DFT results

We ran GGA-PBEsol on Al2 Fe9 In1 (P-3m1) and found that its net moment is 1.72 μB/atom. We ran rVV10 on C₅H₁₆N₂O₁₀P₂ (P-1) (under an applied pressure of 2 GPa) (remark: doubtful) and found that its mean electron mass is 8.60 m_e.